Formula  System  Functional  Remark  IR intensity per cell with the field normal to the surface [km/mol]
(101) surface of α-cristobalite SiO2 with 4.9 Q³ silanols/nm²  band of the Si-O stretch of O bonded to Ru and Si (one mode per cell) at the reacting site after the step O-Ru(C5H5)* + H2O + H2O → O-Ru(OH)* + CpH + H2O (earlier: RuCp2 binds at O-H and loses Cp as CpH), 1.6 nm² supercell  r2SCAN+rVV10  not checked against measurements; the product may have lower forms  240